Computed values

| crystal | space group | case | functional | remark | result |
|---|---|---|---|---|---|
| TiSi2-type RuAl2 | - | biaxial ε_∥ = -0.5%, (100) plane | r²SCAN | - | lowest optical phonon frequency at Γ (imaginary shown as negative) 132.0 1/cm |
| Cs2NaGaH6 | Fm-3m | on the lattice of Cs2NaInH6 | PBEsol | doubtful | average ε_∞ 4.153; mean long-wavelength refractive index 2.038 |
| WHfNbO6 (tungsten hafnium niobium oxide) | P1 | - | PBEsol | - | mean atomic volume 22 Å3/atom |
| MgHgZn2S4 | P3m1 | - | LDA | - | directional harmonic mean hole mass ⟨1/m_h*⟩⁻¹ 0.366 m_0 |
| Ba3P2O8 | R-3m | +2.25% shear strain between [1-100] and [11-20] | HSE06 | - | calculated E_g 7.0 eV |
| K2HfWO6 (potassium hafnium tungsten oxide) | Fm-3m | - | PBEsol | - | E_form -2.6 eV/atom |
| CaNiC (calcium nickel carbide) | P4_2/mmc | - | r²SCAN | - | density of states N(E) averaged over approximately E_F ± 0.2 eV 0.380 states/eV per atom; G_H 47.10 GPa; VRH Young's modulus 122.4 GPa; elastic constant C11 300.1 GPa; elastic constant C12 28.93 GPa; elastic constant C13 45.37 GPa |
| ordered CdS0.5Se0.5 | I4_1/amd | at 2 GPa | PBEsol | - | mean atomic volume 20 Å3/atom |